DFT results

| compound | symmetry | case | method | remark | vertical emission energy for radiative hole capture at charge state -1 [eV] |
|---|---|---|---|---|---|
| monoclinic HfO2 | P21/c | Zr on Hf's site next to interstitial H, net spin 1 μB at charge 0 and 0 μB at charge -1, in a metastable form at charge -1 | DD-r²SCAN | one charge is never the lowest (negative U); a lower electronic state was found; the host also self-traps holes; such values missed their lab check | 5.26 |